DFT results

Formula; Case; Functional; Remark; Result
methylated a-SiO2 (SiOCH model) with 2.8 Si-CH3 and 1.4 OH per nm²; thiophene adsorbed, 1.45 nm² cell; transition-state theory on rev-vdW-DF2//r2SCAN+rVV10; "not checked against measurements; one patch of a glass that a learned potential made; the slab may have a lower form"; "Arrhenius activation energy of molecular desorption (250 °C) 0.40 eV; log10 of the rate constant of molecular desorption in s⁻¹ (150 °C) 11.0; log10 of the rate constant of molecular desorption in s⁻¹ (250 °C) 12.0; log10 of the rate constant of molecular desorption in s⁻¹ (350 °C) 12.6; log10 of the rate constant of molecular desorption in s⁻¹ (450 °C) 13.0"
bare W(110) slab; "HfCl4 adsorbed on a full inhibitor layer of thiophene (bound by thiophene → C4H4S*; 2.7 per nm²), less one molecule per cell,, 1.48 nm² cell"; transition-state theory on optB88-vdW//r2SCAN+rVV10; "not checked against measurements; with estimated vibrations"; "Arrhenius activation energy of molecular desorption (250 °C) 2.23 eV; log10 of the rate constant of molecular desorption in s⁻¹ (150 °C) -8.3; log10 of the rate constant of molecular desorption in s⁻¹ (250 °C) -3.2; log10 of the rate constant of molecular desorption in s⁻¹ (350 °C) 0.3"
non-crystalline Al2O3 with 7.2 surface OH groups per square nanometer; "Mo(CO)6 adsorbed on a full inhibitor layer of 1,2,4-triazole (bound by triazole + OH* → C2H2N3* + H2O; 2.7 per nm²), 1.11 nm² cell"; transition-state theory on rev-vdW-DF2//r2SCAN+rVV10; "not checked against measurements; one patch of a glass that a learned potential made; the slab has a lower form; with estimated vibrations"; "Arrhenius activation energy of molecular desorption (250 °C) 0.53 eV; log10 of the rate constant of molecular desorption in s⁻¹ (150 °C) 10.1; log10 of the rate constant of molecular desorption in s⁻¹ (250 °C) 11.4; log10 of the rate constant of molecular desorption in s⁻¹ (350 °C) 12.1"
chlorinated monoclinic HfO2(-111), with 2.3 terminal Cl and 6.9 bridging Cl per nm²; HfCl4 adsorbed, 1.31 nm² cell; transition-state theory on HSE06-D3(BJ)//r2SCAN+rVV10; "not checked against measurements; includes the strain of a crowded layer"; "Arrhenius activation energy of molecular desorption (250 °C) 0.66 eV; log10 of the rate constant of molecular desorption in s⁻¹ (150 °C) 8.4; log10 of the rate constant of molecular desorption in s⁻¹ (250 °C) 9.9; log10 of the rate constant of molecular desorption in s⁻¹ (350 °C) 10.9; log10 of the rate constant of molecular desorption in s⁻¹ (450 °C) 11.6"
hydroxylated monoclinic ZrO2 (-111) surface with a bridging OH density of 4.5 nm⁻²; "bis(ethylcyclopentadienyl)ruthenium adsorbed on a full inhibitor layer of butanethiol (bound by BuSH + OH* → C4H9S* + H2O; 3.0 per nm²), 1.33 nm² cell"; transition-state theory on HSE06-D3(BJ)//r2SCAN+rVV10; "not checked against measurements; with estimated vibrations"; "Arrhenius activation energy of molecular desorption (250 °C) 0.80 eV; log10 of the rate constant of molecular desorption in s⁻¹ (150 °C) 8.7; log10 of the rate constant of molecular desorption in s⁻¹ (250 °C) 10.5; log10 of the rate constant of molecular desorption in s⁻¹ (350 °C) 11.8"
non-crystalline Si3N4 with 4.3 surface NH2 and 4.3 surface NH per square nanometer; "Mo(CO)6 adsorbed on a full inhibitor layer of trichloro(propyl)silane (bound by Si(nPr)Cl3 + H* → SiC3H7Cl2* + HCl; 2.6 per nm²), 1.16 nm² cell"; transition-state theory on HSE06-D3(BJ)//r2SCAN+rVV10; "not checked against measurements; one patch of a glass that a learned potential made; the slab has a lower form; with estimated vibrations"; "Arrhenius activation energy of molecular desorption (250 °C) 0.55 eV; log10 of the rate constant of molecular desorption in s⁻¹ (150 °C) 9.9; log10 of the rate constant of molecular desorption in s⁻¹ (250 °C) 11.1; log10 of the rate constant of molecular desorption in s⁻¹ (350 °C) 12.0"
bare Ru(0001) slab; "bis(ethylcyclopentadienyl)ruthenium adsorbed on a full inhibitor layer of diethyl sulfide (bound by Et2S → C2H5S* + C2H5*; 2.5 per nm²), less one molecule per cell,, 1.57 nm² cell"; transition-state theory on rev-vdW-DF2//r2SCAN+rVV10; "not checked against measurements; the inhibitors move aside, over an unknown barrier; with estimated vibrations"; "Arrhenius activation energy of molecular desorption (250 °C) 0.94 eV; log10 of the rate constant of molecular desorption in s⁻¹ (150 °C) 7.3; log10 of the rate constant of molecular desorption in s⁻¹ (250 °C) 9.5; log10 of the rate constant of molecular desorption in s⁻¹ (350 °C) 10.9"